PW91 predicts that ordered Ga<sub>0.875</sub>Al<sub>0.125</sub>N (#156) (remark: doubtful: it includes the strain energy of another functional's geometry) has an energy of formation of -0.52 eV per atom.